First-principles data

formula & theory & remark & E$_a$ from the adsorbed reactant [eV] \\
\hline
loss of one H atom from adsorbed CH$_2$CH$_2$CH$_2$C to the Ru(0001) surface, leaving CHCH$_2$CH$_2$C* and H* & r2SCAN+rVV10//rev-vdW-DF2 & the same calculation in rev-vdW-DF2 missed its lab check & 0.37 \\
the reaction cyclo[CH(O)CHCHCHCH]* → CHCHCHCH(CH)O* on Mo(111) & rev-vdW-DF2 & this method missed its lab check & 0.95 \\